Calculated properties

| compound | space group | method | colour CIELAB (L*) | colour CIELAB (a*) | colour CIELAB (b*) | colour CIELAB (C*) |
|---|---|---|---|---|---|---|
| SnInPd4 | C2/m | r2SCAN | 79 | 1 | 12 | 12 |
| HfRh5Zn4 | P4/mmm | r2SCAN | 76 | -1 | 3 | 3 |
| ReTmBa2O6 | Fm-3m | r2SCAN | 43 | -1 | -6 | 6 |
| CsCl-type CoSi | Pm-3m | r2SCAN | 74 | 3 | -1 | 3 |
| Sn4P3 | R-3m | r2SCAN | 87 | 1 | -1 | 2 |
| Al2CoFe | I4/mmm | r2SCAN | 76 | 2 | 8 | 8 |
| Y2Zn2Ga | C2/m | r2SCAN | 75 | 4 | 7 | 8 |
| AlCuPd2 | Fm-3m | r2SCAN | 80 | 0.00 | 10 | 10 |
| TiNbRhAu | P4mm | r2SCAN | 81 | 1 | 5 | 5 |
| MnTi2Hf | Immm | r2SCAN | 80 | 0.00 | -1 | 1 |
| AlMg2Si | P2_1/m | r2SCAN | 84 | -1 | -2 | 2 |
| Zn2CuPt3 | P4/mmm | r2SCAN | 80 | 0.00 | 2 | 2 |
| MgCa2 | Cmcm | r2SCAN | 84 | -1 | 2 | 2 |
| AlGa5Y | P4/mmm | r2SCAN | 90 | -1 | -1 | 1 |
| AgSr2O3 | Immm | r2SCAN | 54 | 24 | 17 | 29 |
| Ga2Zn2La | I4/mmm | r2SCAN | 80 | 3 | 1 | 3 |
| Rh6MgB5 | C2/m | r2SCAN | 74 | -1 | 2 | 2 |
| Ca3Sb4 | Cmcm | r2SCAN+rVV10 | 77 | 0.00 | 0.00 | 0.00 |
| In2YF4 | I4/mmm | r2SCAN | 82 | 0.00 | 1 | 1 |
| NiPdGaAl | F-43m | r2SCAN | 64 | 9 | -14 | 16 |
| Ga2AuSr2 | C2/m | r2SCAN | 83 | -5 | 10 | 11 |
| Rh2CrV | P4/mmm | r2SCAN | 86 | 0.00 | 1 | 1 |
| BaAgBi2 | P4/nmm | r2SCAN+rVV10 | 57 | 29 | -12 | 31 |
| Cu4LaSi2 | Cmmm | r2SCAN | 76 | 1 | 0.00 | 1 |